Q: What does SCAN give for a tellurium dopant on an arsenic site in Ga3AsSb2 (P3m1, trigonal) (substituted fraction x = 1/4)?
A: The N(E) within ~0.4 eV of E_F is 0.123 states/eV per atom.

Q: What does PBE+D3(BJ) give for Bi3SbTe6 (Cm, monoclinic)?
A: The average interlayer spacing is 10.06 Å.

Task: estimate the MEAM (force field) result for Fe3Co2Ni (P4/mmm) (remark: without LO-TO splitting).
Answer: ω_max(Γ) 282 1/cm

Task: estimate the GFN1-xTB (tight binding) result for NbTi3O8 (Cmmm, orthorhombic).
Answer: N(E) within ~0.4 eV of E_F 0.603 states/eV per atom